Computed values

## PdPtSn2S8 (space group P-1)
HSE06+D3(BJ) results
calculated Eg: 1.05 eV

## NiAu₂Zn (space group No. 99), (110) slab, thickness t = 8.1 Å
DFT (PBEsol) results
calculated Eg: 0.00 eV

## HfSb₂ (space group No. 140), (101) slab, thickness t = 6.8 Å
hybrid DFT (HSE06) results
calculated Eg: 0.00 eV

## MnCoCdSi (space group No. 99), (110) slab, thickness t = 7.8 Å
DFT (PBEsol) results
calculated Eg: 0.00 eV

## RuTeSe (space group No. 10)
B3PW91 results
remark: doubtful
calculated Eg: 0.88 eV

## Ag₄TeO₅ (space group No. 87), (001) slab, thickness t = 3.9 Å
hybrid DFT (HSE06) results
calculated Eg: 1.71 eV

## LaAg₂Si₂ (space group No. 139), (100) slab, thickness t = 6.4 Å
HSEsol results
calculated Eg: 0.00 eV

## MgIrGe (space group No. 129), (100) slab, thickness t = 12.2 Å
hybrid DFT (HSE06) results
calculated Eg: 0.00 eV

## As₂Se₃ (space group No. 62)
r2SCANh results
calculated Eg: 1.36 eV
measured: As2Se3 (amorphous): optical gap 1.8 eV (300 K, optical absorption)

## Y₂PtIn (space group No. 123), (110) slab, thickness t = 7.5 Å
HISS results
calculated Eg: 0.00 eV

## Mo₃S₅Te (space group No. 8), sheet, 1 ML
HISS results
calculated Eg: 2.20 eV

## ZrNb2Mo (space group P4/mmm)
hybrid DFT (HSE06) results
calculated Eg: 0.00 eV

## MgZn₂P₂, (11-20) film, thickness ≈ 8 Å, indices referred to the ordered cell, Cd substituted for the outermost Zn
hybrid DFT (HSE06) results
calculated Eg: 1.01 eV

## La₂Pd₃Zn₆ (space group No. 189), (101̄0) slab, thickness t = 19.8 Å
DFT (PBEsol) results
calculated Eg: 0.00 eV

## Heusler MgPd₂Sb, (110) slab, thickness t = 4.6 Å
HSE03+SOC results
calculated Eg: 0.00 eV

## SrAg₂Te₂ (space group No. 139)
DFT (r2SCAN) results
calculated Eg: 0.98 eV

## HfNi₈ (space group No. 139), (100) slab, thickness t = 7.6 Å
MS1 results
calculated Eg: 0.00 eV

## Ba₂Sr₆Ca (space group No. 12), (100) slab, thickness t = 12.5 Å
hybrid DFT (HSE06) results
calculated Eg: 0.00 eV

## ZrTa₃Al₂C₂ (space group No. 156)
hybrid DFT (HSE06) results
calculated Eg: 0.00 eV

## Cu₂GaBSe₂S₂ (space group No. 40)
HSEsol results
calculated Eg: 0.49 eV

## ScHfTe₄ (space group No. 10)
DFT (LDA) results
calculated Eg: 0.00 eV

## CoNiGe (space group P-62m), (10-10) surface, 5.7 Å film
DFT (r2SCAN) results
calculated Eg: 0.00 eV

## Cr₂O₃, (010) film, ≈8-Å-thick layer
DFT (r2SCAN) results
remark: not the ground state
calculated Eg: 1.01 eV

## Ti₇Nb₃, (100) film, thickness ≈ 13 Å, indices referred to the ordered cell, Zr substituted for the outermost Ti
hybrid DFT (HSE06) results
calculated Eg: 0.00 eV